DFT results

Crystal	Symmetry	Case	Theory	Result
Ba2MgCdZn2Se6	C2/m	-1.6% biaxial strain in the (010) plane	r2SCAN	strain energy 2.843 meV atom⁻¹; mean in-plane normal stress in the tension-positive convention -1.121 GPa
cubic GaAs	-	+2.25% shear, axes [110] and [001]	Tersoff (force field)	strain energy 1.398 meV atom⁻¹; shearing stress (τ) 0.881 GPa
ZnMgS2	P3m1, #156	+1% strain applied along the [1-100] axis	PBEsol+U	strain energy 0.392 meV atom⁻¹; uniaxial stress (tension positive) 0.684 GPa
CaCl2-type PtO2	-	-3% strain applied along the [001] axis	WC	strain energy 10.55 meV atom⁻¹; uniaxial stress (tension positive) -10.39 GPa
α-SnS	-	-1% strain applied along the [001] axis	PET-OMat-S (machine-learned potential)	strain energy 0.172 meV atom⁻¹; uniaxial stress (tension positive) -0.160 GPa
Al5P2AsSb2	R3m, #160	-3% (0001) biaxial strain, out-of-plane dimension fixed	PET-OMat-S (machine-learned potential)	strain energy 21.30 meV atom⁻¹; mean in-plane normal stress in the tension-positive convention -4.877 GPa
BeTe	F-43m, #216	uniaxial [001] strain of +1.5%, laterally clamped	GFN1-xTB (tight binding)	strain energy 2.135 meV atom⁻¹; uniaxial stress (tension positive) 2.104 GPa
wurtzite InAs	P63mc, #186	uniaxial [11-20] strain of +2%, laterally clamped	PBEsol	strain energy 2.681 meV atom⁻¹; uniaxial stress (tension positive) 1.789 GPa
SnZnP2	P-4m2, #115	biaxial ε_∥ = -2%, (001) plane	MACE-MPA-0 (machine-learned potential)	strain energy 5.984 meV atom⁻¹; mean in-plane normal stress in the tension-positive convention -2.054 GPa
Mg3BN3	P4/mmm, #123	biaxial ε_∥ = -1.5%, (001) plane	rMS-RPBEl	strain energy 4.686 meV atom⁻¹; mean in-plane normal stress in the tension-positive convention -4.334 GPa
CuIn3Sb2Te2	P-4m2	-1% uniaxial strain along [100]	BEEF-vdW	strain energy 0.486 meV atom⁻¹; uniaxial stress (tension positive) -0.459 GPa
Al3InN4	Amm2, #38	-1.6% strain applied along the [100] axis	PBEsol	strain energy 2.489 meV atom⁻¹; uniaxial stress (tension positive) -4.269 GPa
PbZr3Ba4O12	Im-3m, #229	+1.6% strain applied along the [111] axis	PBEsol	strain energy 2.324 meV atom⁻¹; uniaxial stress (tension positive) 3.130 GPa
Al5As2P3	R3m	+1.5% biaxial strain in the (0001) plane	SCAN+rVV10	strain energy 5.978 meV atom⁻¹; mean in-plane normal stress in the tension-positive convention 2.759 GPa
PbNa2GeSe4	Cm, #8	biaxial ε_∥ = +0.75%, (010) plane	SevenNet-l3i5 (machine-learned potential)	strain energy 0.165 meV atom⁻¹; mean in-plane normal stress in the tension-positive convention 0.137 GPa
PbS2	I4/mcm	+2.4% uniaxial strain along [100]	LDA	strain energy 1.577 meV atom⁻¹; uniaxial stress (tension positive) 0.979 GPa